According to GLLB-SC, Zr2Pd2InP in I-42d (+1.5% biaxial strain in the (100) plane) has a calculated minimum direct band gap of 0.438 eV. At the HSE level, Ag4CuAuNb2Te8 in I-4m2 shows a calculated minimum direct band gap of 1.789 eV. According to HSE06+D3, C12H12N2Te2 in P-1 (at 1 GPa) has a calculated minimum direct band gap of 2.131 eV. According to HSE, a 2D slab of Ge2SeTe (under an in-plane biaxial strain of +0.75%) has a calculated minimum direct band gap of 1.391 eV, a ΔE vs. the undeformed cell of 0.580 meV atom⁻¹ and an avg. in-plane σ2D (tension > 0) of 0.354 N/m.